SOGGA gives Sc5Sb4S (I4/m, No. 87) an average volume per atom of 23 Å^3/atom.